Simulation summary

We ran r²SCAN+D3(BJ) on Bi incorporated on the Cu sublattice in hexagonal delafossite YCuO2 (1 in 8) (remark: doubtful: it includes the strain energy of another functional's geometry) and found that its substitution energy is 1.6 eV.
We ran r²SCAN on Al incorporated on the Ge sublattice (next to 1 Ge, 4 Si, 1 V and 4 W) in VW2Ge3Si3 (I4mm, No. 107) (1 in 12) and found that its substitution energy is -0.5 eV.